DFT results

Task: estimate the PBEsol result for an ordered SnS0.5Te0.5(010) slab in Cm (6.4-Å-thick slab).
Answer: mean distance to the nearest neighbour 2.680 Å, distance between the film's outermost nuclei 4.452 Å and shortest distance between two atoms 2.439 Å